First-principles data

r²SCAN+U gives Sr4NiRh3O12 [Im-3m] a Drude plasma energy ħΩ_p of 2.52 eV, an rms Fermi velocity ⟨v_F²⟩^(1/2) of 3.29 ×10⁵ m/s, a ρλ of 32.3 ×10⁻¹⁶ Ω m² and a current spin polarisation P of 45 %.
DFT (r2SCAN) gives Ag2BeSnS4 [I-4] a centre of gravity of the occupied S 3p states with respect to the top of the valence band of -3.05 eV.
r²SCAN shifted to the HSE06 gap predicts that K3Th2NpN6 [C2/m] has a refractive index along c* at a wavelength of 589 nm of 2.22, a refractive index for 589 nm light polarised parallel to the a-axis of 2.75 and a refractive index n along [010] at λ = 589 nm of 2.76.
r²SCAN+rVV10 gives C30H22Cl6N6Pd [P-1] an E_hull of 374 meV/atom, an atomisation energy per atom of 4.97 eV atom⁻¹ and a ρ of 1.78 g/cm3.
r²SCAN+rVV10 gives C24H38N2O4 [P-1] an EFG V_zz (N) of 3.16 ×10²¹ V/m², a η_Q(N) of 0.95, a magnitude of the N quadrupole coupling constant of 1.56 MHz and a position of the highest-frequency peak in the nitrogen NQR spectrum of 1.54 MHz.
r²SCAN+rVV10 predicts that C12H20O4 [P21] has a stiffness matrix element C46 of -2.5 GPa.
r²SCAN+rVV10 predicts that K3Ba2UTe6 [C2/m] has a centre of gravity of the occupied U 5f states with respect to the top of the valence band of -0.55 eV, a n(Te 5s) per atom summed over filled states of 1.8, a centre of gravity of the occupied Te 5s states with respect to the top of the valence band of -9.49 eV, a n(Te 5p) per atom summed over filled states of 4.9 and a centre of gravity of the occupied Te 5p states with respect to the top of the valence band of -1.07 eV.
DFT (r2SCAN) predicts that Sc3PbC [Pm-3m] has an interband contribution to ε_2 at 0.5 eV of 0.00, an interband contribution to ε_2 at 0.75 eV of 0.66, an interband contribution to ε_2 at 1 eV of 6.5, an interband contribution to ε_2 at 1.25 eV of 15, an interband contribution to ε_2 at 1.5 eV of 21 and an interband contribution to ε_2 at 2 eV of 19.
DFT (r2SCAN) predicts that LaPd4As2 [P42/mnm] has a nearest-neighbour Pd–As distance of 2.56 Å and a nearest-neighbour La–As distance of 3.11 Å.
r²SCAN+rVV10 gives SrYAgBr6 [P-31c] an EFG V_zz (Ag) of 0.069 ×10²¹ V/m², a η_Q(Ag) of 0.00, an EFG V_zz (Sr) of 0.112 ×10²¹ V/m², a η_Q(Sr) of 0.00, a magnitude of the Sr quadrupole coupling constant of 0.829 MHz and a position of the highest-frequency peak in the strontium NQR spectrum of 0.138 MHz.
DFT (r2SCAN) gives La2CdIrO6 [P21/c] an E_hull of 26 meV/atom, an atomisation energy per atom of 5.70 eV atom⁻¹, a ρ of 8.26 g/cm3 and a formation enthalpy with spin-orbit coupling of -2.405 eV atom⁻¹.
hybrid DFT (HSE06) predicts that BaPtSi [P21/c] has a computed band gap of 0.00 eV.
r²SCAN+rVV10 gives La2NiSb [Pnma] a maximum spin moment within an atomic sphere of 0.06 μ_B and an E(best non-AM order) − E(best AM order) of -4.7 meV per magnetic atom.
DFT (r2SCAN) gives LaScRh [P4/nmm] a volume of 23.9 Å3/atom.
DFT (r2SCAN) gives Zr5In2C3 [R-3m] a volume-normalised absorption cross-section of a small spherical particle in water over 400–700 nm of 15 μm²/μm³ and a volume-normalised absorption cross-section of a small spherical particle in water over 700–1350 nm of 5.8 μm²/μm³.
r²SCAN+rVV10 shifted to the HSE06 gap predicts that K2SrZrTe4 [P2/m] has a n(0) of 2.73, an ion-clamped dielectric constant of 7.43, a n(589 nm) of 3.73, an optical anisotropy Δn in the long-wavelength limit of 0.410, an optical birefringence at 589 nm of 0.853 and a direct optical absorption onset E_onset at 1 μm⁻¹ of 0.96 eV.
DFT (r2SCAN) gives Ta2Pd9Ga [P4/mmm] a mean imaginary part of the interband dielectric function from 800 to 2500 nm of 26.
r²SCAN+rVV10 predicts that CsBaAsSe4 [P21/m] has a n(Cs 5p) per atom summed over filled states of 6.0, a centre of gravity of the occupied Cs 5p states with respect to the top of the valence band of -7.83 eV, a n(Ba 5p) per atom summed over filled states of 6.0, a centre of gravity of the occupied Ba 5p states with respect to the top of the valence band of -12.29 eV, a n(As 4s) per atom summed over filled states of 1.5 and a centre of gravity of the occupied As 4s states with respect to the top of the valence band of -12.45 eV.
DFT (r2SCAN) gives L11 PdPt a stiffness matrix element C11 of 345 GPa, a stiffness matrix element C12 of 188 GPa, a stiffness matrix element C13 of 172 GPa, a stiffness matrix element C33 of 325 GPa, a stiffness matrix element C44 of 41.0 GPa and a stiffness matrix element C14 of -14.9 GPa.
r²SCAN+rVV10 gives AgPd4Te8 [F-43m] a real part of the relative permittivity at 633 nm of -0.24 and a dielectric loss factor ε″ at 633 nm wavelength of 15.
DFT (r2SCAN) gives Sc2Hf2BiSb [I4mm] a 3d-projected local density of states at the Fermi level per eV per scandium atom of 1.36, a 5d-projected local density of states at the Fermi level per eV per hafnium atom of 1.10, a 6s-projected local density of states at the Fermi level per eV per bismuth atom of 0.007, a 6p-projected local density of states at the Fermi level per eV per bismuth atom of 0.074, a 5s-projected local density of states at the Fermi level per eV per antimony atom of 0.008 and a 5p-projected local density of states at the Fermi level per eV per antimony atom of 0.081.
DFT (r2SCAN) gives K2NbO3F [I4mm] a n(F 2p) per atom summed over filled states of 5.7 and a centre of gravity of the occupied F 2p states with respect to the top of the valence band of -3.33 eV.
r²SCAN+U predicts that Ni3OF5 [P1] has an n-type DOS effective mass of 19 m₀, a conduction-band effective DOS at 300 K of 2.2e+21 per cm³, a CB1–CB2 separation within the CBM spin channel of 0.07 eV, a hole effective mass m_h* of 7.9 m₀, a hole density-of-states effective mass of 9.4 m₀ and an effective valence band density of states (300 K) of 7.2e+20 per cm³.
DFT (r2SCAN) predicts that ordered Na0.5Li0.5GeF3 [C2/c] has a r²SCAN bandgap excluding SOC of 4.31 eV.